trigonal W2V4C5Si (space group P3m1, no. 156) by OFR2 (remark: doubtful: it includes the strain energy of another functional's geometry) → heat of formation -0.23 eV per atom
tetragonal Sc5Co4Ni (space group P4/mmm, no. 123), +2.4% [100] uniaxial strain, lateral dimensions fixed by hybrid DFT (HSE06) (remark: doubtful: the cells may be in different spin or electronic states, so their differences needn't come from the stated change) → net magnetization 0.15 μB per atom
rhombohedral InHCl2 (space group R-3m, no. 166) by DFT (r2SCAN) → atomic volume 32.5 Å³/atom
Sc3ZnC (space group P63/m) by DFT (PBEsol) → atomic volume 17.8 Å³/atom
Ca4Au4BiSb3 (space group P-43m) by DFT (r2SCAN) → atomic volume 26.2 Å³/atom
PtN2 (space group Pa-3) by GW (G₀W₀@r2SCAN) → calculated Eg (direct) 2.479 eV
monoclinic MgZn5TeSSe4 (space group Cm, no. 8) by DFT (PBEsol) → directional harmonic mean hole mass ⟨1/mh*⟩⁻¹ 0.404 mₑ, Hill shear modulus 24.14 GPa, Young's modulus (Voigt–Reuss–Hill average) 63.80 GPa, highest Γ-point phonon frequency of the simulation cell 356.5 1/cm, mixing energy relative to MgZn5S2Se4 and MgZn5Te2Se4 in the Cm structure 19.59 meV/atom, isotropic Poisson ratio (VRH) 0.321
PtPd4Bi (space group C2/m) by hybrid DFT (HSE06) → atomic volume 16.3 Å³/atom